First-principles data

| Crystal | Symmetry | System | Functional | Remark | Result |
|---|---|---|---|---|---|
| ordered Hf$_{0.5}$Zr$_{0.5}$O$_{2}$ | P2$_{1}$ | cerium substitutional on zirconium, ordered phase of the alloy | r2SCAN | - | shortest Ce–O bond length, q = -1 2.21 Å; off-centre displacement of the Ce atom at charge -1 0.11 Å |
| sinoite (Si$_{2}$ON$_{2}$) | - | cerium substitutional on silicon | DD-RSH-CAM | - | shortest Ce–O bond length, q = -3 2.19 Å; off-centre displacement of the Ce atom at charge -3 0.73 Å |
| ZnInGaO$_{4}$ | R3m | cerium substitutional on zinc | r2SCAN | - | shortest Ce–O bond length, q = +2 2.09 Å; off-centre displacement of the Ce atom at charge +2 0.07 Å |
| monoclinic ZrO$_{2}$ | P2$_{1}$/c | cerium substitutional on zirconium | DD-RSH-CAM | - | shortest Ce–O bond length, q = -2 2.23 Å; off-centre displacement of the Ce atom at charge -2 0.10 Å |
| Pb$_{2}$ZrTiO$_{6}$ | R3m | cerium substitutional on lead, at the 3a Wyckoff position with 9 O nearest neighbours, average distance 2.77 Å | DD-RSH-CAM | - | shortest Ce–O bond length, q = +2 2.14 Å; off-centre displacement of the Ce atom at charge +2 0.58 Å; shortest Ce–O bond length, q = +1 2.44 Å; off-centre displacement of the Ce atom at charge +1 0.12 Å; shortest Ce–O bond length, q = 0 2.43 Å; off-centre displacement of the Ce atom at charge 0 0.15 Å |
| tetragonal GeO$_{2}$ | - | cerium substitutional on germanium | HSE06 | - | shortest Ce–O bond length, q = 0 2.08 Å; off-centre displacement of the Ce atom at charge 0 0.23 Å |
| α-quartz SiO$_{2}$ | P3$_{2}$21 | cerium substitutional on silicon | r2SCAN | - | shortest Ce–O bond length, q = -1 2.18 Å; off-centre displacement of the Ce atom at charge -1 0.33 Å |
| monoclinic Ga$_{2}$O$_{3}$ | - | cerium substitutional on gallium, 4i site, CN = 6 (O), mean d = 2.00 Å | r2SCAN | this charge state isn't settled | shortest Ce–O bond length, q = 0 2.19 Å; off-centre displacement of the Ce atom at charge 0 0.26 Å |
| anatase TiO2 | I41/amd | Ce on Ti's site | HSE06 | - | shortest Ce–O bond length, q = 0 2.12 Å; off-centre displacement of the Ce atom at charge 0 0.01 Å |